Computed values

As measured, Mg0.5Zn0.5O (alloy) has a band gap of 4.5 eV (film, metastable solid solution).
Task: estimate the HSE06@PBE result for ordered Mg₀.₅Zn₀.₅O in Cm (-1.6% (001) biaxial strain).
Answer: theoretical bandgap 3.67 eV

Q: What does DFT-PBEsol give for Ir₂BiAsS₂ in P2₁?
A: The formation enthalpy is -0.42 eV atom⁻¹.